Calculated properties

* the reaction Ni(PF3)4(g) + 2 SiH2Cl2(g) → NiSi2(s) + 4 PF3(g) + 4 HCl(g): optB88-vdW//rev-vdW-DF2 (remark: this method missed its lab check, putting depositions too far uphill) reaction Gibbs energy at 200 °C with all gaseous species at partial pressures of 1 bar 0.34 eV, reaction Gibbs energy at 300 °C with all gaseous species at partial pressures of 1 bar -0.37 eV
* reaction 3 NiSi(s) + Ni(PF3)4(g) → 2/3 Ni5P4(s) + 2/3 NiP2(s) + 3 SiF4(g): optB88-vdW//rev-vdW-DF2 (remark: this method missed its lab check, putting depositions too far uphill) reaction Gibbs energy at 200 °C with all gaseous species at partial pressures of 1 bar -10.51 eV, reaction Gibbs energy at 300 °C with all gaseous species at partial pressures of 1 bar -10.76 eV, reaction Gibbs energy at 400 °C with all gaseous species at partial pressures of 1 bar -10.99 eV
* the reaction Ni(Me-amd)2(g) + 5 AlH3(N(CH3)3)(g) → NiAl3(s) + 2 AlH2(Me-amd)(g) + 5 N(CH3)3(g) + 11/2 H2(g), Me-amd: N,N'-dimethylacetamidinate: optB88-vdW//rev-vdW-DF2 (remark: this method missed its lab check, putting depositions too far uphill) reaction Gibbs energy at 200 °C with all gaseous species at partial pressures of 1 bar -7.30 eV, reaction Gibbs energy at 300 °C with all gaseous species at partial pressures of 1 bar -8.10 eV, reaction Gibbs energy at 400 °C with all gaseous species at partial pressures of 1 bar -8.91 eV
* reaction 2 Ru(Me-amd)2(CO)2(g) + 9 SiH2Cl2(g) → Ru2Si3(s) + 6 SiHCl3(g) + 4 CH3NCCH2(g) + 4 HCN(g) + 4 CO(g) + 12 H2(g), Me-amd: N,N'-dimethylacetamidinate: optB88-vdW//rev-vdW-DF2 (remark: this method missed its lab check, putting depositions too far uphill) reaction Gibbs energy at 200 °C with all gaseous species at partial pressures of 1 bar -0.18 eV